{"compound": "Cd3Hg3SeS2Te3", "space_group": "Cm, #8", "method": "DFT (PBEsol)", "frequency of the highest optical mode at Γ in the computed cell [cm^-1]": 261.9, "energy relative to the composition-weighted average of CdHgSeTe and CdHgSTe in their R3m forms [meV per atom]": -0.630}
{"compound": "β-SiC", "method": "DFT (PBEsol)", "frequency of the highest optical mode at Γ in the computed cell [cm^-1]": 811.9, "alloy formation energy referenced to the Fd-3m phases of silicon and carbon [meV per atom]": -247.8}
{"compound": "Y4AsPSe3", "space_group": "P-6m2", "method": "DFT (r2SCAN)", "frequency of the highest optical mode at Γ in the computed cell [cm^-1]": 253.2}
{"compound": "half-Heusler LuAuSn", "method": "PET-OMAD-S (machine-learned potential)", "frequency of the highest optical mode at Γ in the computed cell [cm^-1]": 154.4}
{"compound": "alpha-CsCl", "method": "DFT (PBEsol)", "frequency of the highest optical mode at Γ in the computed cell [cm^-1]": 115.4}
{"compound": "MgZnCdHgSe4", "space_group": "Pm", "method": "DFT (LDA)", "frequency of the highest optical mode at Γ in the computed cell [cm^-1]": 308.1, "energy relative to the composition-weighted average of MgCd2HgSe4 and MgZn2HgSe4 in their Pmm2 forms [meV per atom]": 0.829}
{"compound": "SnSiC2", "space_group": "P-4m2", "method": "PET-MAD-S 1.6 (machine-learned potential)", "frequency of the highest optical mode at Γ in the computed cell [cm^-1]": 749.0, "energy relative to the composition-weighted average of SnC and SiC in their F-43m forms [meV per atom]": 123.8}
{"compound": "ferroelectric LiNbO3", "method": "SevenNet-0+D3(BJ) (machine-learned potential)", "frequency of the highest optical mode at Γ in the computed cell [cm^-1]": 847.4}
{"compound": "AlGa3N4", "space_group": "P-43m, #215", "method": "DFT (PBE)", "frequency of the highest optical mode at Γ in the computed cell [cm^-1]": 674.9, "energy relative to the composition-weighted average of AlN and GaN in their F-43m forms [meV per atom]": 1.999}
{"compound": "AlGa3P4", "space_group": "P-43m, #215", "method": "PET-MAD-S 1.6 (machine-learned potential)", "frequency of the highest optical mode at Γ in the computed cell [cm^-1]": 423.1, "energy relative to the composition-weighted average of AlP and GaP in their F-43m forms [meV per atom]": 1.303}
{"compound": "Cd4TeS3", "space_group": "P-43m, #215", "method": "DFT (PBE)", "frequency of the highest optical mode at Γ in the computed cell [cm^-1]": 250.2}
{"compound": "AgCl", "space_group": "F-43m", "method": "r2SCAN+D3(BJ)", "frequency of the highest optical mode at Γ in the computed cell [cm^-1]": 207.2}
{"compound": "Cd2TeS", "space_group": "P-4m2, #115", "method": "DFT (PBE)", "frequency of the highest optical mode at Γ in the computed cell [cm^-1]": 235.4, "energy relative to the composition-weighted average of CdTe and CdS in their F-43m forms [meV per atom]": 37.70}
{"compound": "Cs2RbSn3I9", "space_group": "P-3m1, #164", "method": "PET-OMAD-S (machine-learned potential)", "frequency of the highest optical mode at Γ in the computed cell [cm^-1]": 130.2}
{"compound": "GaScPN", "space_group": "I-4m2", "method": "MACE-MPA-0 (machine-learned potential)", "frequency of the highest optical mode at Γ in the computed cell [cm^-1]": 484.1}
{"compound": "SbAsP2", "space_group": "P1, #1", "method": "DFT (LDA)", "frequency of the highest optical mode at Γ in the computed cell [cm^-1]": 334.3, "energy relative to the composition-weighted average of AsP and SbP in their Cmc21 forms [meV per atom]": 21.03}
{"compound": "Sn3PbSe4", "space_group": "Pm-3m, #221", "method": "DFT (PBEsol)", "frequency of the highest optical mode at Γ in the computed cell [cm^-1]": 110.5, "energy relative to the composition-weighted average of PbSe and SnSe in their Fm-3m forms [meV per atom]": 5.523}
{"compound": "BaSrZrTiO6", "space_group": "Pmm2", "method": "DFT (PBEsol)", "frequency of the highest optical mode at Γ in the computed cell [cm^-1]": 776.9}
{"compound": "KH2OCl3", "space_group": "Pc, #7", "method": "MACE-MPA-0 (machine-learned potential)", "frequency of the highest optical mode at Γ in the computed cell [cm^-1]": 3552}
{"compound": "In6Ga2As7N", "space_group": "Pm, #6", "method": "PET-MAD-S 1.6 (machine-learned potential)", "frequency of the highest optical mode at Γ in the computed cell [cm^-1]": 530.0}
{"compound": "elpasolite Cs2NaScF6", "space_group": "Fm-3m, #225", "method": "SevenNet-l3i5+D3(BJ) (machine-learned potential)", "frequency of the highest optical mode at Γ in the computed cell [cm^-1]": 465.7}
{"compound": "B3 AlSb", "method": "PBE+D3", "frequency of the highest optical mode at Γ in the computed cell [cm^-1]": 335.8}
{"compound": "ScInN2", "space_group": "P4/mmm, #123", "method": "PET-OMat-S (machine-learned potential)", "frequency of the highest optical mode at Γ in the computed cell [cm^-1]": 499.4, "energy relative to the composition-weighted average of ScN and InN in their Fm-3m forms [meV per atom]": 67.82}
{"compound": "Si5Ge3", "space_group": "P-43m, #215", "method": "RPBE", "frequency of the highest optical mode at Γ in the computed cell [cm^-1]": 450.8, "alloy formation energy referenced to the Fd-3m phases of germanium and silicon [meV per atom]": 25.88}